Within MACE-MPA-0 (machine-learned potential), RhCd2 (P4/mmm) (+0.8% equibiaxial strain in (001)) is found to have an energy relative to the unstrained cell of 0.809 meV/atom and a mean in-plane stress, positive in tension of 0.727 GPa. Within PET-MAD-S 1.6 (machine-learned potential), HfTa3O8 (Pmmm) (uniaxial strain ε = -3% along [010]) is found to have an energy relative to the unstrained cell of 13.21 meV/atom and a uniaxial stress, positive in tension of -12.35 GPa. Within DFT (PBE), WO3 (Pm-3m) (uniaxial strain ε = -1.5% along [110]) is found to have an energy relative to the unstrained cell of 2.359 meV/atom and a uniaxial stress, positive in tension of -3.414 GPa. Within r2SCAN meta-GGA, Sr2ZrRuO6 (I4/m) (-3% equibiaxial strain in (001)) (remark: doubtful) is found to have an energy relative to the unstrained cell of 25.29 meV/atom.